Computed values

gas-phase reaction InMe2(OtBu) → InMe(OtBu) + Me by PBE0-D3(BJ) -> d(In-C) to the leaving ligand in the reactant 2.148 Å, total Wiberg-Mayer bond index to the leaving ligand 0.84, relaxed force constant (1/compliance constant) of the scissile bond 191 N/m, Q_Bader(L), L = leaving ligand, reactant geometry -0.36 e, bond snapping energy (electronic, unrelaxed fragments) 296 kJ mol⁻¹
gas-phase reaction InMe2(iPr) → InMe2 + iPr by PBE0-D3(BJ) -> d(In-C) to the leaving ligand in the reactant 2.191 Å, total Wiberg-Mayer bond index to the leaving ligand 0.79, relaxed force constant (1/compliance constant) of the scissile bond 169 N/m, Q_Bader(L), L = leaving ligand, reactant geometry -0.39 e, bond snapping energy (electronic, unrelaxed fragments) 259 kJ mol⁻¹
the gas-phase reaction InMe2(OH) → InMe(OH) + Me by PBE0-D3(BJ) -> d(In-C) to the leaving ligand in the reactant 2.148 Å, total Wiberg-Mayer bond index to the leaving ligand 0.84, relaxed force constant (1/compliance constant) of the scissile bond 192 N/m, Q_Bader(L), L = leaving ligand, reactant geometry -0.36 e, bond snapping energy (electronic, unrelaxed fragments) 297 kJ mol⁻¹
gas-phase reaction InH2(iBu) → InH2 + iBu by PBE0-D3(BJ) -> d(In-C) to the leaving ligand in the reactant 2.170 Å, total Wiberg-Mayer bond index to the leaving ligand 0.87, relaxed force constant (1/compliance constant) of the scissile bond 180 N/m, Q_Bader(L), L = leaving ligand, reactant geometry -0.37 e, bond snapping energy (electronic, unrelaxed fragments) 292 kJ mol⁻¹
gas-phase reaction In(vinyl)Cl2 → InCl2 + vinyl by PBE0-D3(BJ) -> d(In-C) to the leaving ligand in the reactant 2.108 Å, total Wiberg-Mayer bond index to the leaving ligand 0.86, relaxed force constant (1/compliance constant) of the scissile bond 222 N/m, Q_Bader(L), L = leaving ligand, reactant geometry -0.29 e, bond snapping energy (electronic, unrelaxed fragments) 307 kJ mol⁻¹
gas-phase reaction InMe2Br → InMeBr + Me by PBE0-D3(BJ) -> d(In-C) to the leaving ligand in the reactant 2.137 Å, total Wiberg-Mayer bond index to the leaving ligand 0.86, relaxed force constant (1/compliance constant) of the scissile bond 199 N/m, Q_Bader(L), L = leaving ligand, reactant geometry -0.33 e, bond snapping energy (electronic, unrelaxed fragments) 297 kJ mol⁻¹